According to HSE06 hybrid DFT, SrCa2SnS4 (R-3m) has a calculated minimum direct band gap of 2.38 eV.